Computed values

optB88-vdW//rev-vdW-DF2 gives an adlayer of CN on Si-terminated tetragonal MoSi2(112) (1.24 nm² cell) (remark: not checked against measurements; the surface itself rearranges) an integral formation energy per adsorbate at 8.1 nm⁻² coverage, vs. CH₄(g), NH₃(g) and H₂(g) of 2.58 eV and an integral formation energy per adsorbate at 9.7 nm⁻² coverage, vs. CH₄(g), NH₃(g) and H₂(g) of 2.61 eV.

rev-vdW-DF2 predicts that an adlayer of atomic F on Si-terminated CoSi2(111) (1.12 nm² cell) (remark: not checked against measurements; the surface itself rearranges; the thin slab's top layer has slid) has a mean formation energy per adsorbate at 8.1 per nm², against F₂(g) of -3.99 eV.